DFT results

Crystal, Symmetry, Case, Functional, Remark, Formation energy [eV]
Fe4SbAs, P4mm, "neutral Sb-on-As antisite, 24-atom cell, from the pure elements", MACE-MPA-0 (machine-learned potential), -, 0.10
rhombohedral perovskite lanthanum gallate, -, "neutral antisite lanthanum on the gallium sublattice (La_Ga), vs. pure elements, 30 atoms/cell", PET-OMat-S (machine-learned potential), -, -0.73
PdSe2, Pa-3, "neutral Se interstitial, 24-atom cell, Pd-rich", PBEsol, -, 3.16
C5 Hf8, "R-3m, rhombohedral", "neutral hydrogen interstitial defect (H_i), 26-site supercell, μ_C at the C-rich limit", PET-OMat-S (machine-learned potential), -, -0.71
Bi1 Sc1 Se1 Te2, -, "neutral antisite selenium on the tellurium sublattice (Se_Te) (next to 2 Bi and 1 Sc) in a sheet, vs. pure elements, 20 atoms/cell", PBE, doubtful: it includes the strain energy of another functional's geometry, -0.46
Al2 As6 Ga5 P1, "R3m, rhombohedral", "neutral vacancy on the arsenic sublattice (V_As) (site 1 of 6), vs. pure elements, 42 atoms/cell", PET-OMat-S (machine-learned potential), -, 2.91
Mo2 S8 V1 W1, "Cm, monoclinic", "neutral vacancy on the molybdenum sublattice (v_Mo) (site 1 of 2), vs. pure elements, 24 atoms/cell", optB88-vdW, doubtful: it includes the strain energy of another functional's geometry, 5.17
Ge2 Mo1 Si4 W2, "Cm, monoclinic", "neutral antisite molybdenum on the germanium sublattice (Mo_Ge) (next to 3 Ge, 3 Mo, 2 Si and 2 W), vs. pure elements, 27 atoms/cell", PBEsol, -, 2.58
ThSi (thorium monosilicide), "P63/mmc, hexagonal", "neutral vacancy on the thorium sublattice (V_Th), 32-site supercell, μ_Si at the Si-rich limit", r²SCAN, -, 5.00
Cu1 P1 Si1 Zr1, "P4/nmm, tetragonal", "neutral vacancy on the zirconium sublattice (V_Zr), vs. pure elements, 32 atoms/cell", MACE-MPA-0 (machine-learned potential), -, 4.42
Al2 N1 P1, "P3m1, trigonal", "neutral native phosphorus interstitial (P_i), biaxially strained by -2% in the (0001) plane (ordered-cell indices), supercell of 36 atoms, chemical potentials of the pure elements", r²SCAN, doubtful: it includes the strain energy of another functional's geometry, 2.51
Bi2 Ca1 Mg2, "P-3m1, trigonal", "neutral native bismuth interstitial (Bi_i), vs. pure elements, 30 atoms/cell", SevenNet-l3i5 (machine-learned potential), -, 1.78